monoclinic Ni1 Pd1 Si2 (P2_1/m, no. 11) by PBEsol → formation energy -0.6 eV per atom
monoclinic S5 Se1 (C2, no. 5) by PET-OMat-S+D3(BJ) (machine-learned potential) → formation energy -0.1 eV per atom
monoclinic ordered PbS0.25Se0.5Te0.25 (Cm, no. 8), two-dimensional (2D) nanosheet, 1 layer by rev-vdW-DF2 → formation energy -0.4 eV per atom
monoclinic ordered In0.625Al0.375P0.375Sb0.625 (Pm, no. 6) by PBEsol → formation energy -0.1 eV per atom
monoclinic Bi1 Sb3 Se3 Te3 (Cm, no. 8) by PET-OMAD-S+D3(BJ) (machine-learned potential) → formation energy -0.2 eV per atom
hexagonal Nb1 Se2 (P6_3/mmc, no. 194) by PBE (remark: doubtful: it includes the strain energy of another functional's geometry) → formation energy -0.8 eV per atom
orthorhombic ordered ScTa0.5Nb0.5O4 (C222, no. 21) by r²SCAN → formation energy -3.4 eV per atom
NbWSn2S8 (Cm), sheet, 1 layer by PBE+D3(BJ) → formation energy -0.4 eV per atom
orthorhombic ordered PtGe0.5Si0.5 (Pmn2_1, no. 31) by rSCAN (remark: doubtful: it includes the strain energy of another functional's geometry) → formation energy -0.5 eV per atom
hexagonal Au1 Y1 Zn4 (P6/mmm, no. 191) by PBEsol (remark: doubtful: it includes the strain energy of another functional's geometry) → formation energy -0.3 eV per atom
TaWMo (Fmm2) by PBE (remark: doubtful: it includes the strain energy of another functional's geometry) → formation energy -0.1 eV per atom
orthorhombic Ca1 Cd1 I2 Mg2 N2 (Cmm2, no. 35) by PET-OMat-S (machine-learned potential) → formation energy -0.6 eV per atom
monoclinic C3 N3 Ta2 W4 (Cm, no. 8) by r²SCAN → formation energy -0.6 eV per atom
monoclinic Si2 Sn1 (C2/m, no. 12) by PET-OMAD-S (machine-learned potential) → formation energy 0.1 eV per atom
monoclinic Al2 Ga1 O12 Tl3 Zn3 (Cm, no. 8) by MACE-MPA-0+D3(BJ) (machine-learned potential) → formation energy -1.8 eV per atom
rhombohedral ordered Na0.5Li0.5TaO3 (R3, no. 146) by SCAN (remark: doubtful: it includes the strain energy of another functional's geometry) → formation energy -2.9 eV per atom